Calculated properties

Mo1 S1 Te1 (space group P-3m1, trigonal)
functional: AMSET without the carriers' screening of phonons (r2SCAN's bands fitted to HSE06's, with spin-orbit coupling)
electron mobility at n = 10¹⁹ cm⁻³ and 900 K (AMSET): 21 cm2/V·s

ordered Mg<sub>0.25</sub>Hg<sub>0.75</sub>Te (space group P-43m, cubic)
functional: AMSET without the carriers' screening of phonons (r2SCAN's bands fitted to HSE06's, with spin-orbit coupling)
electron mobility at n = 10¹⁹ cm⁻³ and 900 K (AMSET): 150 cm2/V·s